DFT results

PBEsol predicts that LiAg4F5 (I4/m) has a volume of 12.4 Å³/atom.

HSE06 gives NaHS (P2₁/m, No. 11) a volume of 17.3 Å³/atom.

PET-MAD-S 1.6+D3(BJ) (machine-learned potential) predicts that Ca₃SeC₃ (P6̄m2, No. 187) ((0001) in-plane biaxial strain of +2%) has a volume of 19.3 Å³/atom.

PBEsol predicts that SnGe₂ (P3̄m1, No. 164) ((0001) in-plane biaxial strain of -0.5%) has a volume of 26.5 Å³/atom.

WC predicts that NaCaLaH₆ (P3, No. 143) has a volume of 12.3 Å³/atom.

r2SCAN predicts that Cu₆TaVSe₈ (P4̄m2, No. 115) has a volume of 22.2 Å³/atom.

PBEsol predicts that ordered LiZnAs₀.₇₅P₀.₂₅ (Cm, No. 8) has a volume of 15.9 Å³/atom.

GFN1-xTB (tight binding) predicts that ordered InP₀.₆As₀.₄ (C2, No. 5) has a volume of 27.1 Å³/atom.

PBEsol gives Y3ZnAl2 (P4/mmm) a volume of 22.4 Å³/atom.

HISS gives hexagonal Pd2Ge (P-62m) (+2% biaxial strain in the (0001) plane) a volume of 14.8 Å³/atom.

PET-OMat-S (machine-learned potential) predicts that Ti₃Cu₂Al₃ (P3m1, No. 156) has a volume of 15.9 Å³/atom.

PET-MAD-S 1.6 (machine-learned potential) predicts that MgTiAuCu (F-43m) has a volume of 15.9 Å³/atom.

r2SCAN+D3(BJ) gives H3OCl (R3m) (remark: doubtful: two programs disagree under rVV10) a volume of 11.1 Å³/atom.

PBEsol gives Hf3TiBi2P2 (P3m1) a volume of 20.1 Å³/atom.

r2SCAN predicts that In3Al2P2Sb3 (R3m) (-3% biaxial strain in the (0001) plane) has a volume of 27.7 Å³/atom.

SevenNet-l3i5+D3(BJ) (machine-learned potential) predicts that LaInCu₂O₄ (P3̄m1, No. 164) has a volume of 16.0 Å³/atom.